DFT results

Calculations on NbI5 adsorbed on the Si-terminated (10-12) face of NbSi2 after preadsorption of 6.5 CH3 species per nm² (1.53 nm² cell) with optB88-vdW//rev-vdW-DF2 (remark: the same calculation in rev-vdW-DF2 missed its lab check on clean surfaces; the surface itself rearranges; includes a transfer of charge that depends on the cell, and is probably overstated; an adsorbed state may be short-lived; it may split as it lands; may include a further rebuilding of the surface; it binds differently on the clean surface) yield a coverage-induced change in adsorption energy from the clean surface (positive if weaker) of 1.91 eV.

Calculations on CH3O adsorbed on Ru(0001) precovered with 0.6 cymene per nm² (1.59 nm² cell, cymene: p-cymene) with optB88-vdW//rev-vdW-DF2 (remark: the same calculation in rev-vdW-DF2 missed its lab check on clean surfaces; the clean surface's cell may differ in width) yield a coverage-induced change in adsorption energy from the clean surface (positive if weaker) of 0.07 eV.